{"formula": "initially bare cubic TaN(100), after adsorbing 10.4 Cl per nm²", "case": "0.77 nm² cell", "xc": "r2SCAN+rVV10", "remark": "a rebuilt layer, which a real surface needn't reach; from a provisional projection; r2SCAN+rVV10's magnetism here may be an artefact; the slab may be too thin; the starting surface has a lower form", "ICOHP(Cl-Ta), mean for added Cl bonded to 1 Ta [eV]": -5.66, "ICOBI-derived mean bond order of Cl–Ta bonds formed by added Cl having 1 Ta in the first coordination shell": 0.93}